Calculated properties

At the DFT-r2SCAN level, a Ga atom (bonded to 5 O at 1.86 to 2.04 Å) in amorphous In-Ga-Zn oxide (In:Ga:Zn = 3:2:1) (defect-free, quenched sample 7) (remark: such values missed their lab check; a learned potential made the glass) shows a C_Q(⁷¹Ga) of 11.8 MHz and an electric-field-gradient (EFG) asymmetry η of 0.86.
At the LAK on r2SCAN geometries level, an O atom (bonded to 2 Ga and 1 Zn; 3.19 Å from the defect) at an O vacancy (charge 0; the missing O was bonded to 2 Ga and 1 Zn; nearest metals Ga at 1.6 Å, Zn at 1.8 Å, Ga at 2.3 Å, Ga at 2.5 Å and Zn at 3.4 Å) in amorphous oxide of Ga and Zn in the atomic ratio 2:1 (remark: such values missed their lab check; a learned potential made the glass) shows a ¹⁷O QCC (C_Q) of 4.18 MHz.